Computed values

Compound; Space group; System; Method; Remark; Result
In2Ga2AlAs3P2; Cm; -; PBEsol+D3(BJ); doubtful: it includes the strain energy of another functional's geometry; alloy formation enthalpy from the Cm parent compounds In2Ga2AlP5 and In2Ga2AlAs5 5.920 meV atom⁻¹
InGaAsSb; P3m1; -; PET-OMat-S (machine-learned potential); -; V/N 30.2 Å^3/atom
TiHfCN(110) surface; P4/mmm; film thickness 6.7 Å; DFT (PBEsol); -; E_surf 1.56 J/m^2
CoPtGeSi; P4mm; -; DFT (PBEsol); doubtful; density of electronic states g(E) within roughly 0.4 eV on either side of the Fermi level 0.526 states/eV per atom
GaAlAsSb(11-20) surface; P3m1; film thickness 4.2 Å; DFT (PBE); -; "average nearest-neighbor distance 2.489 Å; slab thickness between the outermost nuclei 2.918 Å; minimum atomic pair distance r_min 2.439 Å"
ordered Ge0.4Si0.6; P-1; Sb substitutional on Si (next to 3 Ge and 1 Si), 1 out of 18; DFT (PBE); -; "calculated largest eigenvalue gap in the neighborhood of the Fermi level 0.445 eV; calculated HOMO-LUMO energy gap ΔE_HL 0.000 eV"
Mo4GaSe4S4; Cm; neutral Ga interstitial, 26-atom cell; DFT (PBE); doubtful; density of electronic states g(E) within roughly 0.4 eV on either side of the Fermi level 0.210 states/eV per atom
copper indium oxide(11-20) surface; R3m; film thickness 7.0 Å; DFT (PBE); -; electron affinity χ 4.56 eV
Zr8C3N5; Cmm2; Nb substitutional on Zr (site 2 of 4), 6.25% Nb-doped; DFT (PBE); -; density of electronic states g(E) within roughly 0.4 eV on either side of the Fermi level 0.283 states/eV per atom
Al3NPSb; Cm; -; DFT (PBEsol); -; calculated band gap 0.00 eV
WNbO4; Cmmm; (010) surface, 3.5 Å film; DFT (PBE); -; work function Φ 5.04 eV
TiAu2(100) surface; I4/mmm; film thickness 6.8 Å; DFT (PBEsol); -; net spin moment 0.21 Bohr magnetons per atom
zincochromite (zinc chromite); -; neutral missing Zn atom, relative to the pure elements, supercell of 28 atoms; DFT (r2SCAN); "not the ground state; doubtful: it includes the strain energy of another functional's geometry"; defect formation energy 4.05 eV
HfWO4; Cmmm; (010) surface, 3.5 Å film; MACE-MPA-0 (machine-learned potential); -; E_surf 1.38 J/m^2
Pt4Tl2Bi3I3; Cm; ultrathin sheet, 2L; hybrid DFT (HSE06); doubtful; valence band maximum below the vacuum level 4.83 eV
In2AlPAs2(010) surface; Imm2; film thickness 18.7 Å; DFT (PBEsol); -; E_surf 0.57 J/m^2